Cu (Fm-3m), cleavage through a sheet of Al on Cu sites in the (111) plane, 6.03 Al per nm² or 1 per 3 primitive cells of the plane, neutral cell, cut between atomic planes 2.06 Å apart / r2SCAN meta-GGA (remark: not checked against measurements) / change in the work of rigid separation from the pure host value, per aluminum atom: -0.25 eV / maximum traction under rigid separation: 21.4 GPa / relative change in peak traction with respect to the pure crystal: -3.3 %